Simulation summary

Q: What does GGA-PBEsol give for a W₄Ni₉(101̄1) slab (R3̄m, No. 166) (7.9 Å thick layer)?
A: The surface energy γ is 2.90 J m-2.

Q: What does mBEEF give for a MgVN₂(101̄0) slab (R3̄m, No. 166) (5.0 Å thick layer) (remark: doubtful: it includes the strain energy of another functional's geometry)?
A: The surface energy γ is 2.25 J m-2.

Task: estimate the HSE result for the (110) surface of ZrNiBi (F-43m) (11.0 Å film) (remark: doubtful: it includes the strain energy of another functional's geometry).
Answer: surface energy γ 0.97 J m-2

Task: estimate the LDA result for an InSn₂Te₃(112̄0) slab (P3̄m1, No. 164) (6.6 Å thick layer) (remark: doubtful: it includes the strain energy of another functional's geometry).
Answer: surface energy γ 0.47 J m-2

Q: What does r2SCAN+D3(BJ) give for a Zr₄InSiC₂(112̄0) slab (P6̄m2, No. 187) (5.0 Å thick layer)?
A: The surface energy γ is 2.30 J m-2.

Q: What does GGA-PBEsol give for a CaZn₂Bi₂(101̄1) slab (P3̄m1, No. 164) (7.0 Å thick layer)?
A: The surface energy γ is 0.26 J m-2.

Task: estimate the r²SCAN result for an AuAsTe(100) slab (C2/m, No. 12) (5.9 Å thick layer).
Answer: surface energy γ 0.24 J m-2

Task: estimate the optB88-vdW result for the (100) surface of BaRhPdSb2 (P4/nmm) (7.0 Å film) (remark: doubtful: it includes the strain energy of another functional's geometry).
Answer: surface energy γ 0.91 J m-2

Task: estimate the PET-OMAD-S (machine-learned potential) result for a LaPdGe₂Si(100) slab (I4mm, No. 107) (6.7 Å thick layer).
Answer: surface energy γ 0.79 J m-2

Task: estimate the HSE result for the (11-20) surface of AgInSe2 (R-3m) (3.9 Å film) (remark: doubtful: it includes the strain energy of another functional's geometry).
Answer: surface energy γ 0.05 J m-2

Q: What does r²SCAN give for a ThCd₂(101̄1) slab (P6/mmm, No. 191) (15.9 Å thick layer)?
A: The surface energy γ is 0.95 J m-2.

Q: What does r²SCAN give for a Ca₂AuGa(010) slab (Amm2, No. 38) (6.1 Å thick layer)?
A: The surface energy γ is 0.79 J m-2.

Task: estimate the HISS result for the (100) surface of Y2RhAl4Ge2 (I4/mmm) (6.2 Å film) (remark: doubtful: it includes the strain energy of another functional's geometry).
Answer: surface energy γ 1.45 J m-2

Task: estimate the GGA-PBEsol result for a Pt₂NiCu₃(110) slab (C2/m, No. 12) (10.1 Å thick layer).
Answer: surface energy γ 2.41 J m-2

Q: What does GGA-PBEsol give for the (010) surface of TiRu3Al2 (Cmmm) (6.3 Å film)?
A: The surface energy γ is 2.45 J m-2.

Q: What does SevenNet-0 (machine-learned potential) give for the (111) surface of L12 CrPt3 (Pm-3m) (8.9 Å film)?
A: The surface energy γ is 1.26 J m-2.

Q: What does r²SCAN give for the (110) surface of TaAu5 (C2/m) (5.6 Å film)?
A: The surface energy γ is 1.17 J m-2.

Q: What does LDA give for a Cs₂AgGaCl₆(110) slab (Fm3̄m, No. 225) (14.3 Å thick layer) (remark: doubtful: it includes the strain energy of another functional's geometry)?
A: The surface energy γ is 0.29 J m-2.

Q: What does r²SCAN give for a NbCu₂(112̄0) slab (P6/mmm, No. 191) (4.2 Å thick layer)?
A: The surface energy γ is 2.18 J m-2.

Task: estimate the MACE-MPA-0 (machine-learned potential) result for a NbRuP(010) slab (Pnma, No. 62) (7.4 Å thick layer).
Answer: surface energy γ 2.22 J m-2

Task: estimate the PET-MAD-S 1.6 (machine-learned potential) result for a RbHg₂InTe₄(010) slab (I222, No. 23) (4.4 Å thick layer).
Answer: surface energy γ 0.13 J m-2

Q: What does GGA-PBEsol give for an IrRhPd(0001) slab (P3̄m1, No. 164) (13.3 Å thick layer)?
A: The surface energy γ is 1.61 J m-2.

Task: estimate the PET-OMat-S (machine-learned potential) result for a Sc₂RuCo(110) slab (P4/mmm, No. 123) (8.8 Å thick layer).
Answer: surface energy γ 1.69 J m-2

Q: What does PET-OMat-S (machine-learned potential) give for the (110) surface of Pd4NiIn5 (P4/mmm) (9.1 Å film)?
A: The surface energy γ is 0.75 J m-2.